Calculated properties

Si₃₂P₄O₇₄ model of phosphosilicate glass with one phosphorus atom per eight silicon atoms, reaction P-O + NH3 → P-NH2 + H-O of one molecule with one P-O bond, for cleavage of one typical 1.55 Å bond between the P under attack (bound to 4 O) and the departing O (bound to 1 P and 1 Si, bond angle 147°) | rev-vdW-DF2 on r2SCAN+rVV10 geometries (remark: barely checked against measurements; the glass is a bond-switching model; probably about 0.2 eV too low, to judge by coupled cluster on molecules) | relative TS energy ΔETS (w.r.t. the gas-phase reactant and guest-free glass) 1.49 eV | E_act with respect to the molecule's most favorable state next to the bond 1.74 eV
the aqueous cleavage of the Si-N bond of Si(NHSiH3)2(NH2)-NHSiH3 (a cluster model of silicon nitride) by H3PO4, 3 further explicit waters, etchant at 1 mol/L, associative path | ωB97M-V/C-PCM//B3LYP-D4 (remark: this method missed its lab check; the change with temperature is unreliable; ωB97M-V's Si-N barriers are far below those from measured etch rates) | base-10 logarithm of the per-bond Eyring rate in s⁻¹ at 80 °C and an etchant concentration of 1 mol L⁻¹ 6.5 | base-10 logarithm of the per-bond Eyring rate in s⁻¹ at 160 °C and an etchant concentration of 1 mol L⁻¹ 5.5
amorphous HfO₂ with 6.7×10¹⁴ OH/cm², (cyclopentadienyl)tris(dimethylamido)hafnium adsorbed on a full inhibitor layer of methanesulfonic acid (bound by MeSO3H + OH* → CH3SO3* + H2O; 4.2 per nm²), supercell area of 1.19 nm² | HSE06-D3(BJ)//r2SCAN+rVV10 (remark: not checked against measurements; one patch of a glass that a learned potential made) | molecular adsorption energy, E(surface + molecule) − E(surface) − E(molecule) -0.87 eV
Cl atom transfer from adsorbed SiClCH₃ to the Si-terminated NiSi₂(111) surface, leaving SiCH₃* | rev-vdW-DF2 (remark: this method missed its lab check) | activation energy (Ea) relative to the adsorbed reactant state 0.20 eV
SiH₂Cl₂ on an otherwise clean Ir(111) surface, coverage 0.98 per nm², reacted: split into SiCl2 (on Ir) and 2 × H (on Ir), 2 Si-H bonds opened | r2SCAN+rVV10 (remark: this method missed its lab check) | reactive adsorption energy E_ads vs. gas-phase adsorbate (more negative = stronger binding) -3.19 eV
the aqueous equilibrium [WO2(OH)2(H2O)2] + C6H6O ⇌ [WO2(C6H5O)(OH)(H2O)2] + H2O, ligand, in any protonation state: phenolate | ωB97M-V/SMD//B3LYP-D4 with 12 explicit outer waters plus a DLPNO-CCSD(T) correction found without them (remark: not checked against measurements, and ωB97M-V/SMD's mean absolute error on binding constants is 1.8 log units) | decadic logarithm of Keq at 25 °C 2.0
a-InGaZnO₄, Ga atom (bonded to 6 O; 3.51 Å from the defect) at an O vacancy holding one H (charge -1; as H on metal; the missing O was bonded to 1 In, 1 Ga and 1 Zn; nearest metals Ga at 1.8 Å, Zn at 2.1 Å, In at 2.6 Å, Zn at 2.7 Å and Zn at 3.3 Å) | HSE06 on r2SCAN geometries (remark: such values missed their lab check; a learned potential made the glass; it may ionize in a larger cell; metals trap two of the electrons, and in HSE06 such forms are almost never as stable as charge +1; includes a lasting rearrangement of the glass) | C_Q (e²qQ/h) of ⁷¹Ga 17.5 MHz
polar orthorhombic Hf₀.₅Zr₀.₅O₂ (space group Pca2_1) with 6.25% of the cations replaced by Al and 6.25% by Ta, zero stress, one Hf₁₄Zr₁₄Al₂Ta₂O₆₄ SQS supercell, coherent switching path through the t-phase | DFT (LDA) (remark: not checked against measurements; the tetragonal structure is distorted) | activation barrier for ferroelectric switching 45.5 meV per formula unit | relative energy of the reversed state (initial state = 0, dopants not redistributed) 3.6 meV per formula unit | ferroelectric polarization Ps along c, half of the total reversal 2P_s 52.6 μC cm⁻²
cyclo[C(CH₂CH₃)CH₂CH₂CH₂CH]_ads → cyclo[C(CH₂CH₃)CH₂CH₂CHCH]_ads + H_ads at the ruthenium (101̄1) surface | RPBE//rev-vdW-DF2 | activation energy (Ea) relative to the adsorbed reactant state 0.31 eV | transition-state energy relative to the gas-phase reactant 0.38 eV
HF adsorbate on a hydroxylated α-Al₂O₃(0001) surface with a bridging OH coverage of 15.3 per nm², associative (non-dissociative) adsorption at 0.73 nm⁻² | r2SCAN+rVV10 (remark: not checked against measurements) | adsorption energy, defined as E(adsorbate/surface) − E(surface) − E(free adsorbate) -0.95 eV
gas-phase reaction ZnHI → ZnI + H | a collision-limit estimate on r2SCAN-D4//PBE0-D3(BJ) (remark: not checked against measurements) | log10 of an upper bound on the high-pressure rate constant in s⁻¹ at 200 °C -18.1 | log10 of an upper bound on the high-pressure rate constant in s⁻¹ at 300 °C -12.1 | log10 of an upper bound on the high-pressure rate constant in s⁻¹ at 400 °C -7.8
EtI adsorbed on hydroxylated anatase TiO2(001), with 4.7 terminal OH per nm², coverage 0.78 per nm², intact | r2SCAN+rVV10 (remark: the real surface's reconstruction is left out) | shortest adsorbate–surface I–Ti distance 3.65 Å | largest change in I-C bond length on adsorption 0.007 Å | largest change in C-H bond length on adsorption -0.004 Å | largest-magnitude change in C-C bond length on adsorption (signed) -0.003 Å
amorphous SiO2 with 4.1 OH per nm², tricarbonyl(1,3-cyclohexadiene)ruthenium adsorbed on a full inhibitor layer of bis(dimethylamino)dimethylsilane (bound by SiMe2(NMe2)2 + H* → SiC4H12N* + C2H7N; 2.1 per nm²), 1.45 nm² cell | HSE06-D3(BJ)//r2SCAN+rVV10 (remark: not checked against measurements; one patch of a glass that a learned potential made; the slab has a lower form) | molecular adsorption energy, E(surface + molecule) − E(surface) − E(molecule) -0.79 eV
the reaction 20 Mo(s) + Mo(PF3)6(g) → 6 Mo3P(s) + 3 MoF6(g) | rev-vdW-DF2 (remark: this method missed its lab check, putting depositions too far uphill) | ZPE-uncorrected reaction energy (electronic energies only) -2.56 eV | ΔrG at 200 °C, pi = 1 bar for every gas -4.34 eV | ΔrG at 300 °C, pi = 1 bar for every gas -4.65 eV | ΔrG at 400 °C, pi = 1 bar for every gas -4.96 eV
SiH₂Cl₂ on the Si-terminated (110) surface of Mo₃Si | r2SCAN+rVV10//rev-vdW-DF2 (remark: the same calculation in rev-vdW-DF2 missed its lab check; some starts fell apart, so it may be short-lived) | energy of adsorption (negative = exothermic) -1.67 eV | energy of formation from HCl(g), SiH₄(g) and H₂(g) -3.33 eV
gas-phase Co(CO)(NO)(N₂) fragmentation yielding Co(CO)(N₂) and NO | r2SCAN-D4//ωB97X-D3(BJ) (remark: not checked against measurements; the double hybrid and the other functionals disagree) | bond strength (BDE, 0 K) 2.21 eV
atomic O adsorbed on fluorinated bixbyite In2O3(111), with 10.1 F per nm², coverage 0.56 per nm² | HSE06-D3//r2SCAN+rVV10 (remark: not checked against measurements; one of several forms of this termination; a bond of the surface opens) | adsorption energy, defined as E(adsorbate/surface) − E(surface) − E(free adsorbate) -1.55 eV | E_ads (vs. ½ O₂) 1.16 eV
cubic Cu (Fm3̄m), B_i–F_Cu defect pair, 108-atom host supercell | PBEsol on rescaled r2SCAN geometries (remark: not checked against measurements; the lone B has another site of nearly the same energy; the interaction reaches far, so further shells and periodic images may matter) | maximum binding energy among the configurations examined (attraction positive) 1.094 eV
gas-phase reaction YCl2(NH2) → YCl2 + NH2 | CCSD(T)//PBE0-D3(BJ) (remark: not checked against measurements) | ΔH_diss(298 K) of the bond 422.1 kJ/mol
otherwise H-covered Si(110), reaction SiH3Cl(g) → SiH2Cl* + H* (dissociative adsorption) at two bonded surface atoms (bare Si and bare Si), 1.25 nm² cell | r2SCAN+rVV10 | new Si-Si bond length in the product 2.36 Å | length of the newly formed H-Si bond in the product 1.49 Å
tetragonal perovskite TiPbO₃, Na substitutional on Pb | r2SCAN with HSE06 band edges + a hydrogenic model with r2SCAN's band mass (remark: the host's gap is unsure; this method missed its lab check) | charge-state transition level (0/-) referenced to the VBM 0.01 eV | charge-state transition level (0/-) under the CBM 3.05 eV
the reaction MoO(OH)Br2* → MoOBr2* + OH* on Mo(110) | rev-vdW-DF2 (remark: this method puts whole depositions too far uphill) | ΔEr (each adsorbed species calculated separately) -0.02 eV
α-GeTe (R3m), Ni on Ge's site, with the pure elements as reservoirs | hybrid DFT (HSE06) (remark: a hybrid suits this metal reservoir poorly; not checked against measurements) | formation energy for EF in the middle of the band gap -0.17 eV | q minimizing the formation energy E_f(q) at EF = Eg/2 above the VBM 0.00 e | formation energy in the 0 charge state with the Fermi level at the valence band maximum -0.17 eV | formation energy in the -2 charge state with the Fermi level at the valence band maximum 0.72 eV
gas-phase DEA pathway from Rh(NH₂)(OAc)₂ to the fragment anion NH₂⁻ and its neutral counterpart Rh(OAc)₂ | ωB97M-V//ωB97X-D3(BJ) (remark: not checked against measurements) | thermodynamic energy threshold E_thr at 0 K 1.06 eV